[r2SCAN+rVV10] Ta_5 cluster supported on a MoS2 monolayer, lowest-energy isomer identified, without surface reaction (remark: this method missed its lab check; a much lower form may have been missed; rests on an intact structure that is metastable against reacting with the surface): energy to split into supported clusters of 3 and 2 atoms = 4.47 eV
[rev-vdW-DF2] a 5-atom Au cluster on bare Si(100), with buckled dimers (p(2×2)), lowest form found, unreacted with the surface (remark: the same calculation in r2SCAN+rVV10 missed its lab check; rests on an intact structure that is metastable against reacting with the surface): energy to split into supported clusters of 3 and 2 atoms = 0.55 eV
[rev-vdW-DF2] 5-atom Mo nanocluster on β-Si3N4(10-10) whose surface holds 4.5 NH2 and 4.5 NH per nm², lowest-energy isomer identified, without surface reaction (remark: the same calculation in r2SCAN+rVV10 missed its lab check; rests on an intact structure that is metastable against reacting with the surface): energy to split into supported clusters of 3 and 2 atoms = 3.97 eV
[RPBE] 5-atom Pd cluster on the unpassivated (001) surface of β-Mo2N-type tetragonal W2N, lowest-energy isomer identified, without surface reaction (remark: the same calculation in r2SCAN+rVV10 missed its lab check; rests on an intact structure that is metastable against reacting with the surface; the surface is metastable, as it has a lower form): energy to split into supported clusters of 3 and 2 atoms = 1.77 eV
[rev-vdW-DF2] Ir_5 cluster supported on a WSe2 monolayer, lowest-energy isomer identified, without surface reaction (remark: the same calculation in r2SCAN+rVV10 missed its lab check; rests on an intact structure that is metastable against reacting with the surface): energy to split into supported clusters of 3 and 2 atoms = 4.48 eV
[r2SCAN+rVV10] Ru_5 cluster supported on a WS2 monolayer, lowest-energy isomer identified, without surface reaction (remark: this method missed its lab check; rests on an intact structure that is metastable against reacting with the surface): energy to split into supported clusters of 3 and 2 atoms = 3.43 eV
[RPBE] a 5-atom Rh cluster on bare β-Mo2N(001), lowest form found, unreacted with the surface (remark: the same calculation in r2SCAN+rVV10 missed its lab check; rests on an intact structure that is metastable against reacting with the surface): energy to split into supported clusters of 3 and 2 atoms = 1.24 eV